Calculated properties

formula	space group	system	observed	theory	remark	result
hexagonal TaSi₂	-	(0001) facet, thickness t = 4.4 Å	-	SevenNet-0 (machine-learned potential)	-	surface energy 1.71 J m⁻²
Pd₃P₂S₈	P-3m1	-	-	LDA	-	directionally averaged hole effective mass (harmonic mean) 1.195 m_0
AlIn₃Sb₃As	R3m	-	-	r2SCANh	-	computed band gap Eg 0.89 eV
chalcopyrite CdGeAs₂	-	(1 1 0) facet, thickness t = 8.4 Å	bulk CdGeAs2 (chalcopyrite, I-42d): band gap = 0.54 eV	HSEsol	-	computed Eg^dir 1.431 eV
SnSi₇	R3m	at a (0001) biaxial strain of +1%	-	PBE	-	lattice constant a 4.004 Å; c-axis lattice parameter 38.87 Å
Al₂TeSe	R3m	atomically thin sheet, number of layers: 2	-	PBE+D3(BJ)	doubtful	VBM depth below vacuum 5.37 eV
K₄Sn₃Si₉P₁₂	Pm	-	-	PBE	-	conduction-band effective mass 0.47 m_0
NiZnAl4	I422	Cd substituting for Zn, 1 in 4	-	r2SCAN+SOC	-	average DOS within approximately ±0.4 eV of the Fermi level 0.360 states/eV per atom
SnO₂	P3₁21	(10-10) facet, thickness t = 7.6 Å	SnO2 (P42/mnm): ionisation energy = 7.9 eV	PBE+D3(BJ)	-	VBM depth below vacuum 6.95 eV
ScInGa₂O₆	P-3m1	(10-10) facet, thickness t = 11.5 Å	-	PBE	doubtful: it includes the strain energy of another functional's geometry	surface energy 0.82 J m⁻²
CsRbCd₂Br₆	Fm-3m	-	-	r2SCAN	-	G_Hill 13.84 GPa; Hill-averaged Young's modulus 35.90 GPa; ν_VRH 0.297; vL (polycrystal) 3.252 km s⁻¹; transverse acoustic velocity vT in polycrystalline form 1.747 km s⁻¹; Debye temperature ΘD from the average sound velocity 179.6 K
BaCaSn₂O₆	Fm-3m	-	-	r2SCAN+D3(BJ)	doubtful: the cell and its end members may not have kept one structure	excess enthalpy over a mechanical mixture of Pm-3m BaSnO₃ and Pm-3m CaSnO₃ 10.76 meV atom⁻¹